{"compound": "LiAcSi (lithium actinium silicide)", "space_group": "#194", "method": "r²SCAN", "volume-specific absorption cross-section σ_abs/V of a small sphere in H₂O (400–700 nm) [μm²/μm³]": 16, "volume-specific absorption cross-section σ_abs/V of a small sphere in H₂O (700–1350 nm) [μm²/μm³]": 4.6}
{"compound": "LaZrTaN3 (lanthanum zirconium tantalum nitride)", "space_group": "#11", "method": "r²SCAN", "volume-specific absorption cross-section σ_abs/V of a small sphere in H₂O (400–700 nm) [μm²/μm³]": 14, "volume-specific absorption cross-section σ_abs/V of a small sphere in H₂O (700–1350 nm) [μm²/μm³]": 8.2}
{"compound": "Zr6C2N", "space_group": "#136", "method": "r²SCAN", "volume-specific absorption cross-section σ_abs/V of a small sphere in H₂O (400–700 nm) [μm²/μm³]": 16, "volume-specific absorption cross-section σ_abs/V of a small sphere in H₂O (700–1350 nm) [μm²/μm³]": 8.2}
{"compound": "CrO2 (chromium oxide)", "space_group": "#62", "method": "r2SCAN+U", "volume-specific absorption cross-section σ_abs/V of a small sphere in H₂O (400–700 nm) [μm²/μm³]": 11, "volume-specific absorption cross-section σ_abs/V of a small sphere in H₂O (700–1350 nm) [μm²/μm³]": 15}
{"compound": "Sr3Mg7Ga4 intermetallic", "space_group": "#12", "method": "r²SCAN", "volume-specific absorption cross-section σ_abs/V of a small sphere in H₂O (400–700 nm) [μm²/μm³]": 18, "volume-specific absorption cross-section σ_abs/V of a small sphere in H₂O (700–1350 nm) [μm²/μm³]": 4.9}
{"compound": "Ca2Cu3Si (calcium copper silicide)", "space_group": "#194", "method": "r²SCAN", "volume-specific absorption cross-section σ_abs/V of a small sphere in H₂O (400–700 nm) [μm²/μm³]": 18, "volume-specific absorption cross-section σ_abs/V of a small sphere in H₂O (700–1350 nm) [μm²/μm³]": 5.7}
{"compound": "Zr2CuSi4 (zirconium copper silicide)", "space_group": "#63", "method": "r²SCAN", "volume-specific absorption cross-section σ_abs/V of a small sphere in H₂O (400–700 nm) [μm²/μm³]": 11, "volume-specific absorption cross-section σ_abs/V of a small sphere in H₂O (700–1350 nm) [μm²/μm³]": 4.4}
{"compound": "Y2Au4Al3 intermetallic", "space_group": "#64", "method": "r²SCAN", "volume-specific absorption cross-section σ_abs/V of a small sphere in H₂O (400–700 nm) [μm²/μm³]": 21, "volume-specific absorption cross-section σ_abs/V of a small sphere in H₂O (700–1350 nm) [μm²/μm³]": 3.9}
{"compound": "La2Pd4SnSi3", "space_group": "P-4m2", "method": "r²SCAN", "volume-specific absorption cross-section σ_abs/V of a small sphere in H₂O (400–700 nm) [μm²/μm³]": 25, "volume-specific absorption cross-section σ_abs/V of a small sphere in H₂O (700–1350 nm) [μm²/μm³]": 7.2}
{"compound": "MgAg2Au2Ga intermetallic", "space_group": "#26", "method": "r²SCAN", "volume-specific absorption cross-section σ_abs/V of a small sphere in H₂O (400–700 nm) [μm²/μm³]": 17, "volume-specific absorption cross-section σ_abs/V of a small sphere in H₂O (700–1350 nm) [μm²/μm³]": 2.1}
{"compound": "Sc2Rh4Ir2B (scandium rhodium iridium boride)", "space_group": "#139", "method": "r²SCAN", "volume-specific absorption cross-section σ_abs/V of a small sphere in H₂O (400–700 nm) [μm²/μm³]": 12, "volume-specific absorption cross-section σ_abs/V of a small sphere in H₂O (700–1350 nm) [μm²/μm³]": 5.3}
{"compound": "Hf8C3P2N3", "space_group": "#164", "method": "r²SCAN", "volume-specific absorption cross-section σ_abs/V of a small sphere in H₂O (400–700 nm) [μm²/μm³]": 22, "volume-specific absorption cross-section σ_abs/V of a small sphere in H₂O (700–1350 nm) [μm²/μm³]": 5.5}
{"compound": "Sc2ZnGa3 intermetallic", "space_group": "#69", "method": "r²SCAN", "volume-specific absorption cross-section σ_abs/V of a small sphere in H₂O (400–700 nm) [μm²/μm³]": 13, "volume-specific absorption cross-section σ_abs/V of a small sphere in H₂O (700–1350 nm) [μm²/μm³]": 5.7}
{"compound": "Sc6Pd5Cu intermetallic", "space_group": "#71", "method": "r²SCAN", "volume-specific absorption cross-section σ_abs/V of a small sphere in H₂O (400–700 nm) [μm²/μm³]": 31, "volume-specific absorption cross-section σ_abs/V of a small sphere in H₂O (700–1350 nm) [μm²/μm³]": 6.4}
{"compound": "BaZnSn2 intermetallic", "space_group": "#63", "method": "r²SCAN", "volume-specific absorption cross-section σ_abs/V of a small sphere in H₂O (400–700 nm) [μm²/μm³]": 15, "volume-specific absorption cross-section σ_abs/V of a small sphere in H₂O (700–1350 nm) [μm²/μm³]": 6.4}
{"compound": "Tl2Sn2Se3 (thallium tin selenide)", "space_group": "#12", "method": "r2SCAN+rVV10", "volume-specific absorption cross-section σ_abs/V of a small sphere in H₂O (400–700 nm) [μm²/μm³]": 7.7, "volume-specific absorption cross-section σ_abs/V of a small sphere in H₂O (700–1350 nm) [μm²/μm³]": 1.1}
{"compound": "Mn4Al13Si4 (manganese aluminum silicide)", "space_group": "#216", "method": "r²SCAN", "volume-specific absorption cross-section σ_abs/V of a small sphere in H₂O (400–700 nm) [μm²/μm³]": 8.9, "volume-specific absorption cross-section σ_abs/V of a small sphere in H₂O (700–1350 nm) [μm²/μm³]": 3.8}
{"compound": "BaRh2Ge2 (barium rhodium germanide)", "space_group": "#70", "method": "r²SCAN", "volume-specific absorption cross-section σ_abs/V of a small sphere in H₂O (400–700 nm) [μm²/μm³]": 21, "volume-specific absorption cross-section σ_abs/V of a small sphere in H₂O (700–1350 nm) [μm²/μm³]": 10}
{"compound": "CrRh2Ir5 intermetallic", "space_group": "#139", "method": "r²SCAN", "volume-specific absorption cross-section σ_abs/V of a small sphere in H₂O (400–700 nm) [μm²/μm³]": 7.2, "volume-specific absorption cross-section σ_abs/V of a small sphere in H₂O (700–1350 nm) [μm²/μm³]": 2.2}
{"compound": "MgIrPd2B (magnesium iridium palladium boride)", "space_group": "#123", "method": "r²SCAN", "volume-specific absorption cross-section σ_abs/V of a small sphere in H₂O (400–700 nm) [μm²/μm³]": 17, "volume-specific absorption cross-section σ_abs/V of a small sphere in H₂O (700–1350 nm) [μm²/μm³]": 3.3}
{"compound": "LaYPtGa intermetallic", "space_group": "#38", "method": "r²SCAN", "volume-specific absorption cross-section σ_abs/V of a small sphere in H₂O (400–700 nm) [μm²/μm³]": 23, "volume-specific absorption cross-section σ_abs/V of a small sphere in H₂O (700–1350 nm) [μm²/μm³]": 6.0}
{"compound": "NiRhPtZn intermetallic", "space_group": "#119", "method": "r²SCAN", "volume-specific absorption cross-section σ_abs/V of a small sphere in H₂O (400–700 nm) [μm²/μm³]": 14, "volume-specific absorption cross-section σ_abs/V of a small sphere in H₂O (700–1350 nm) [μm²/μm³]": 3.7}
{"compound": "Ca2MgAg3 intermetallic", "space_group": "#164", "method": "r²SCAN", "volume-specific absorption cross-section σ_abs/V of a small sphere in H₂O (400–700 nm) [μm²/μm³]": 45, "volume-specific absorption cross-section σ_abs/V of a small sphere in H₂O (700–1350 nm) [μm²/μm³]": 2.3}
{"compound": "MgCoRuGe (magnesium cobalt ruthenium germanide)", "space_group": "#216", "method": "r²SCAN", "volume-specific absorption cross-section σ_abs/V of a small sphere in H₂O (400–700 nm) [μm²/μm³]": 19, "volume-specific absorption cross-section σ_abs/V of a small sphere in H₂O (700–1350 nm) [μm²/μm³]": 5.5}